First-principles data

Crystal, System, Method, Remark, Result
oxygen interstitial defect in amorphous In-Ga-Zn oxide of metal composition In:Ga:Zn = 1:1:4, "site that relaxes to a peroxide ion in charge state 0, with one O bonded to Zn at 2.00 Å and In at 2.20 Å and the second O to two Zn at 1.97 and 1.99 Å, EF = E_CBM, μ referenced to ½O2", DD-PBE0, "a learned potential made the glass; not checked against measurements, and a related check on crystals missed; one site in one model; includes a lasting rearrangement of the glass", formation energy (charge -2) -2.07 eV
the reaction N2H4* + F* → NH2NH* + HF* on Rh(111) precovered with 9.9 F per nm², 1.01 nm² cell, RPBE//rev-vdW-DF2, -, activation barrier from the separately adsorbed reactants 0.55 eV